DFT results

Within SevenNet-l3i5 (machine-learned potential), Sn2GeC (P-4m2) is found to have an E_mix (ref. SnGe and SnC, both F-43m) of 208.6 meV atom⁻¹.